Compound, Space group, Case, Theory, Remark, ⁹¹Zr isotropic hyperfine coupling constant [MHz]
ordered Hf0.5Zr0.5O2, Pc, "lanthanum substituting for zirconium neighboring tungsten substituting for hafnium, polar orthorhombic phase, Hf and Zr in alternate (001) planes, charge -3, spin 1, about C1 symmetry, nucleus: Zr with 7 O at 2.06 to 2.22 Å, 3.46 Å from the atom with the most spin", r2SCAN on HSE06 geometries, hardly checked against measurements for such a metal; the isotropic part is numerically unsure by about 3 MHz; the isotropic part lacks core polarization; in a test radical the isotropic part was over 25% off the all-electron value, -7.00